Simulation summary

RuCl2(CO)3 adsorbed on Al-precovered Ru(0001) with 13.8 Al atoms per nm², in-plane cell area 1.02 nm² by rev-vdW-DF2 (remark: an adsorbed state may be short-lived; it may split as it lands) → maximum Ru–Cl bond distance in the adsorbate 2.75 Å